Simulation summary

Formula  Case  Theory  Remark  Result
clean (110) surface of NiAl  surface Ni atom (bonded to 6 Al and 4 Ni, and to Si of the adsorbate; 0.1 Å below the adsorbate-free surface's top heavy atom) beside reacted SiMe2Cl2 (split into C2H6ClSi (on Al and Ni) and Cl (on Al and Ni)), surface coverage 1.08 nm⁻²  r²SCAN on r²SCAN+rVV10 geometries  other products may be lower  ground-state Bader charge of Ni -1.91 e; final-state Bader charge of Ni, including the core-hole charge -1.12 e
reaction HOI(g) + e⁻ → OH⁺(g) + I(g) + 2e⁻  -  CCSD(T)//ωB97X-D3(BJ)  not checked against measurements  thermochemical reaction threshold ΔE(0 K) 14.93 eV
clean W(110) vs. a-Si3N4, σ(NH2) = 4.3 nm⁻², σ(NH) = 4.3 nm⁻²  initial uptake of tetrakis(dimethylamido)hafnium after the inhibitor benzaldehyde (100 Pa; a full layer wherever it stays), precursor supplied at 10 Pa  transition-state theory on r²SCAN+rVV10 (no better than guessing on published processes)  this method missed its lab check on sticking probabilities; first steps on ideal surfaces, not a film's selectivity; one patch of a glass that a learned potential made; the slab has a lower form; this approach missed its lab check on selectivity; uptake on W(110) may be too high  log10 of the uptake rate ratio of W(110) to Si3N4 at 150 °C -3.6; log10 of the uptake rate ratio of W(110) to Si3N4 at 250 °C -3.3; log10 of the uptake rate ratio of W(110) to Si3N4 at 350 °C -2.9
plasma-free ALD of Mo metal on Mo(110) by successive pulses of MoOF4, CH3CH2I and H2  doses: 10 Pa for 2 s then 100 Pa for 10 s then 100 Pa for 10 s, with 5 s purges  a mean-field microkinetic model on r²SCAN+rVV10//rev-vdW-DF2 (worse than guessing on published processes)  this model missed its lab check; saturation is unsure, as dense layers rebuild the surface; no growth of Mo; that may be false, as this functional puts deposition too far uphill  net Mo growth per cycle at 100 °C 0.00 atoms/nm²; net Mo growth per cycle at 200 °C 0.00 atoms/nm²